First-principles data

Formula  System  Method  Electronic density of states near the Fermi level (within about 0.2 eV) [states/eV per atom]
Zr2CoGa3  (10-10)-oriented film, film thickness ~9 Å, plane indexed on the ordered lattice, Al replacing the outermost Ga atoms  DFT-r2SCAN  0.829